First-principles data

rev-vdW-DF2 predicts that the band of the symmetric C-H stretch of CH3 bonded to In (2 modes per cell) at the reacting site after the step O-H* + InMe3 → O-InMe2* + CH4 on (-111) facet of monoclinic HfO2 hydroxylated to 2.3 terminal and 2.3 bridging OH sites per nm² (cell area 1.3 nm²) (remark: such values missed their lab check in r2SCAN+rVV10; the product may have lower forms) has an intensity-weighted harmonic frequency ΣI_iω_i/ΣI_i of 2944 1/cm.

DFT (PBEsol) predicts that the band of the Si-O stretch of OH bonded to Hf and Si (one mode per cell) at the reacting site after the step O-H* + HfCl4 → O-HfCl3* + HCl on (0001) surface of α-quartz SiO2 bearing 9.7 geminal silanols per nm² (cell area 1.4 nm²) (remark: such values missed their lab check in r2SCAN+rVV10; the product may have lower forms; less sure, as it couples to atoms that were held) has a ν̃_harm of 803 1/cm.